Simulation summary

r2SCAN+rVV10 gives Tl2RuBr2Cl4 (space group No. 12) an effective electron mass at 8° to the c direction of 1.7 m_e, an electron effective mass along b of 3.4 m_e and a conduction-band effective mass 8° off the bc-plane normal of 4.5 m_e. r2SCAN+rVV10 predicts that KCu2NbSe4 (space group No. 40) has an electron effective mass me* along the a direction of 0.98 m_e, a c-axis electron effective mass of 1.9 m_e and an electron effective mass along b of 18 m_e. r2SCAN+rVV10 gives Sb2SeS2 (space group R-3m) an electron mass m* in the basal (ab) plane of 0.16 m_e and a c-axis electron effective mass of 4.4 m_e. r2SCAN+rVV10 predicts that LiTlAgBr3 (space group No. 11) has an effective electron mass at 16° to the c direction of 0.51 m_e, an electron effective mass along b of 0.66 m_e and a conduction-band effective mass 16° off the bc-plane normal of 1.5 m_e. r2SCAN+rVV10 gives Ba6PdSe5 (space group No. 12) an effective mass mn* for electrons 4° away from [10−1] of 1.2 m_e, an effective mass mn* for electrons 4° away from [101] of 1.4 m_e and an electron effective mass along b of 3.2 m_e. r2SCAN+U gives NaNdFeWO6 (space group No. 4) an electron effective mass along b of 9.1 m_e, an effective electron mass at 8° to the ab-plane normal of 11 m_e and an effective mass of electrons at an angle of 8° to the crystallographic a axis of 20 m_e. r2SCAN+U gives Mn6O7F5 (space group No. 38) a c-axis electron effective mass of 0.67 m_e and an electron effective mass along b of 1.6 m_e. r2SCAN+rVV10 gives SrHI (space group P4/nmm) an electron mass m* in the basal (ab) plane of 0.51 m_e and a c-axis electron effective mass of 0.36 m_e. r2SCAN meta-GGA predicts that BaLa2H8 (space group No. 71) has an electron effective mass me* along the a direction of 0.80 m_e, an electron effective mass along b of 1.8 m_e and a c-axis electron effective mass of 2.5 m_e. r2SCAN+rVV10 gives CdF4 (space group No. 12) an effective mass mn* for electrons 12° away from [10−1] of 1.2 m_e, an electron effective mass along b of 4.3 m_e and an effective mass mn* for electrons 13° away from [101] of 23 m_e. r2SCAN+U predicts that ScHfWO6 (space group No. 102) has an electron mass m* in the basal (ab) plane of 4.3 m_e and a c-axis electron effective mass of 1.8 m_e. r2SCAN+U predicts that K2InUBr6 (space group No. 12) has an electron effective mass along b of 0.75 m_e, an effective electron mass at 8° to the c direction of 1.1 m_e and a conduction-band effective mass 8° off the bc-plane normal of 2.7 m_e. r2SCAN+rVV10 predicts that Tl2Ag2TiSe4 (space group C222) has an electron effective mass along b of 1.2 m_e, an electron effective mass me* along the a direction of 1.5 m_e and a c-axis electron effective mass of 4.1 m_e. r2SCAN+rVV10 gives KCeGeSe4 (space group P21) an electron effective mass along b of 2.0 m_e, a conduction-band effective mass 8° off the bc-plane normal of 22 m_e and an effective electron mass at 8° to the c direction of 49 m_e. r2SCAN+rVV10 gives Rb3Ag2NpBr9 (space group No. 164) an electron mass m* in the basal (ab) plane of 4.8 m_e and a c-axis electron effective mass of 37 m_e. r2SCAN meta-GGA gives strontium metasilicate (space group No. 19) a c-axis electron effective mass of 0.43 m_e, an electron effective mass along b of 0.46 m_e and an electron effective mass me* along the a direction of 0.47 m_e. r2SCAN+rVV10 gives Ta3SCl7 (space group No. 8) an effective electron mass at 4° to the c direction of 3.2 m_e, an electron effective mass along b of 4.0 m_e and a conduction-band effective mass 4° off the bc-plane normal of 4.4 m_e. r2SCAN+rVV10 gives RhAsS4 (space group No. 12) an electron effective mass along b of 0.29 m_e, an effective electron mass at 11° to the ab-plane normal of 0.58 m_e and an effective mass of electrons at an angle of 11° to the crystallographic a axis of 2.5 m_e. r2SCAN meta-GGA predicts that K2SrCdF6 (space group P21/c) has a conduction-band effective mass 11° off the bc-plane normal of 0.58 m_e and an effective mass of electrons in the plane perpendicular to that direction of 0.59 m_e. r2SCAN+rVV10 gives As2Se2S (space group No. 12) an electron effective mass along b of 0.12 m_e, a conduction-band effective mass normal to the (001) plane of 0.18 m_e and an electron effective mass me* along the a direction of 2.7 m_e. r2SCAN meta-GGA predicts that GdAuSe2 (space group No. 113) has an electron mass m* in the basal (ab) plane of 0.23 m_e and a c-axis electron effective mass of 0.29 m_e. r2SCAN+rVV10 gives C11H15ClN2O2 (space group No. 11) an effective mass of electrons at an angle of 3° to the crystallographic a axis of 4.1 m_e, an electron effective mass along b of 7.2 m_e and an effective electron mass at 3° to the ab-plane normal of 25 m_e. r2SCAN meta-GGA gives YBiCu2O2S2 (space group No. 99) an electron mass m* in the basal (ab) plane of 0.24 m_e and a c-axis electron effective mass of 0.67 m_e. r2SCAN meta-GGA gives Li2Ti2CoRhSi2 (space group No. 115) an electron mass m* in the basal (ab) plane of 3.2 m_e and a c-axis electron effective mass of 2.0 m_e.